Computed values

LiMnOCl [C2/m] by r²SCAN => formation energy per atom -1.84 eV per atom
C2NbTa [Fd-3m, no. 227] by r²SCAN => formation energy per atom -0.67 eV per atom
tripotassium phosphate [I-42m, no. 121] by r²SCAN => formation energy per atom -2.32 eV per atom; vs observed: K3PO4 (Pnma): formation enthalpy = -1950.2 kJ/mol, or -2.5266 eV/atom (298.15 K)
BeF3Mn [Pm-3m, no. 221] by r2SCAN+U => formation energy per atom -2.22 eV per atom
cubic cesium zirconium iodide by GGA-PBE => formation energy per atom -1.28 eV per atom
Mg2Mn3NiO8 [C2/m, no. 12] by r²SCAN => formation energy per atom -2.21 eV per atom
Cl8OSb2 [P-1, no. 2] by r2SCAN+D4 => formation energy per atom -0.85 eV per atom
Ga2SnAs2Se [R3m] by r²SCAN => formation energy per atom -0.36 eV per atom
Sc8ZrTe [Cmc21] by GGA-PBEsol => formation energy per atom -0.25 eV per atom
K4WO4Te [Cm] by r2SCAN+rVV10 => formation energy per atom -1.98 eV per atom
BaFe2O4 [Fmmm] by r²SCAN => formation energy per atom -2.03 eV per atom
K5BiO5 [Cm] by r²SCAN => formation energy per atom -1.41 eV per atom